Simulation summary

triclinic Si (space group P$\bar{1}$), substitutional gallium impurity (site 1 of 4), 1 in every 32 substituted
functional: PBEsol
remark: doubtful
mean distance from the doped site to its 4 nearest neighbours: 2.393 Å

tetragonal ordered Sn$_{0.0625}$Ge$_{0.0625}$Si$_{0.875}$ (space group P$\bar{4}$2m), silicon-site gallium (site 5 of 5), 1 in every 28 substituted
functional: PBEsol
remark: doubtful
mean distance from the doped site to its 4 nearest neighbours: 2.431 Å

stannite Cu$_{2}$ZnSnS$_{4}$, zinc-site gallium, 1 in every 4 substituted
functional: PBE
remark: doubtful
mean distance from the doped site to its 4 nearest neighbours: 2.331 Å

trigonal CaAl$_{2}$Si$_{2}$ (space group P$\bar{3}$m1), silicon-site gallium, dopant: Ga, 25%
functional: PBEsol
remark: doubtful
mean distance from the doped site to its 4 nearest neighbours: 2.607 Å

tetragonal CaZnO$_{2}$ (space group P$\bar{4}$m2), zinc-site gallium, 1 in every 8 substituted
functional: PBEsol
mean distance from the doped site to its 4 nearest neighbours: 1.906 Å
change in volume per atom: 10.41 %

tetragonal Na$_{2}$MoO$_{4}$ (space group I4$_{1}$/amd), molybdenum-site tungsten, 1 in every 4 substituted
functional: r²SCAN
remark: doubtful
mean distance from the doped site to its 4 nearest neighbours: 1.794 Å

4H-SiC, silicon-site gallium (site 2 of 2), 1 in every 16 substituted
functional: r²SCAN
remark: doubtful
mean distance from the doped site to its 4 nearest neighbours: 1.993 Å

fluorite CaF$_{2}$, fluorine-site sulfur, 1 in every 16 substituted
functional: PBEsol
mean distance from the doped site to its 4 nearest neighbours: 2.565 Å
change in volume per atom: 6.670 %

orthorhombic CuGaPCl (space group I2$_{1}$2$_{1}$2$_{1}$), gallium-site silicon, dopant: Si, 25%
functional: PBE
mean distance from the doped site to its 4 nearest neighbours: 2.173 Å
change in volume per atom: 6.604 %

rhombohedral ordered Ge$_{0.25}$Si$_{0.75}$ (space group R3), germanium-site gallium (site 2 of 3), 1 in every 6 substituted
functional: PBEsol
remark: doubtful
mean distance from the doped site to its 4 nearest neighbours: 2.417 Å

trigonal Cd$_{3}$S$_{2}$Se (space group P3m1), cadmium-site gallium (site 5 of 6), 1 in every 18 substituted
functional: PBE
remark: doubtful
mean distance from the doped site to its 4 nearest neighbours: 2.546 Å

orthorhombic CsAlH$_{4}$, aluminum-site cobalt, 1 in every 4 substituted
functional: PBE
mean distance from the doped site to its 4 nearest neighbours: 1.543 Å
change in volume per atom: -16.57 %

Ba4GeBr4 (space group P-43m), S substituting for Br (site 2 of 2), 25% S
functional: PBEsol
mean distance from the doped site to its 4 nearest neighbours: 2.971 Å
change in volume per atom: -0.912 %

monoclinic Si$_{3}$CO$_{8}$ (space group C2), silicon-site indium (site 2 of 2), 1 in every 12 substituted
functional: PBEsol
mean distance from the doped site to its 4 nearest neighbours: 2.049 Å
change in volume per atom: 3.739 %

trigonal In$_{2}$Ga$_{2}$SSe$_{3}$ (space group P3m1), indium-site lead (next to 1 Ga and 3 S), dopant: Pb, 25%
functional: PBE+D3(BJ)
mean distance from the doped site to its 4 nearest neighbours: 2.817 Å
change in volume per atom: 0.176 %

trigonal Al$_{8}$N$_{5}$P$_{3}$ (space group P3m1), aluminum-site lead (site 5 of 8), dopant: Pb, 12.5%
functional: PBE
mean distance from the doped site to its 4 nearest neighbours: 2.609 Å
change in volume per atom: 12.74 %

Zr3Si5C8 (space group P-4), Sb substituting for Si (site 4 of 4), 1 in 10
functional: LDA
remark: doubtful
mean distance from the doped site to its 4 nearest neighbours: 2.133 Å

rhombohedral LiAgCl$_{2}$ (space group R3m), silver-site magnesium, dopant: Mg, 25%
functional: PBEsol
mean distance from the doped site to its 4 nearest neighbours: 2.372 Å

GeSi4C5 (space group I-4), Ga substituting for Ge, 1 in 4
functional: PBEsol
remark: doubtful
mean distance from the doped site to its 4 nearest neighbours: 2.035 Å

rhombohedral GaBAs$_{2}$ (space group R3m), gallium-site cadmium, 1 in every 7 substituted
functional: PBEsol
remark: doubtful
mean distance from the doped site to its 4 nearest neighbours: 2.487 Å
change in volume per atom: 0.548 %

cubic Ag$_{2}$O, oxygen-site hydrogen, 1 in every 8 substituted
functional: LDA
mean distance from the doped site to its 4 nearest neighbours: 1.865 Å
change in volume per atom: -6.662 %

cubic Cu$_{2}$O (space group Pn$\bar{3}$m), oxygen-site chlorine, 1 in every 8 substituted
functional: PBE
remark: doubtful
mean distance from the doped site to its 4 nearest neighbours: 2.230 Å

chalcopyrite-type ZnSnSb$_{2}$, antimony-site tellurium, 1 in every 16 substituted
functional: r²SCAN
mean distance from the doped site to its 4 nearest neighbours: 2.845 Å
change in volume per atom: 1.299 %

rhombohedral SrCdF$_{4}$ (space group R$\bar{3}$m), fluorine-site sulfur (4-fold site), 1 in every 16 substituted
functional: PBEsol
mean distance from the doped site to its 4 nearest neighbours: 2.703 Å
change in volume per atom: 11.16 %

trigonal Sn$_{3}$Ge$_{4}$Si$_{5}$ (space group P3m1), germanium-site gallium (site 4 of 4), 1 in every 12 substituted
functional: LDA
remark: doubtful
mean distance from the doped site to its 4 nearest neighbours: 2.430 Å

cubic C (space group Ia$\bar{3}$), substitutional gallium impurity, 1 in every 32 substituted
functional: r²SCAN
remark: doubtful
mean distance from the doped site to its 4 nearest neighbours: 1.874 Å